Task: estimate the PBE result for Hf5Fe2O13 (Cm, monoclinic).
Answer: magnetic moment 0.00 μB per atom

Q: What does r2SCAN give for LiMnTe2 (Pnnm)?
A: The formation energy is -0.72 eV per atom.